{"formula": "NbMoW5", "sg": "Cm", "xc": "optB88-vdW", "remark": "doubtful: it includes the strain energy of another functional's geometry", "mixing enthalpy with respect to R3̄m NbMo₆ and R3̄m NbW₆ [meV atom⁻¹]": -3.730}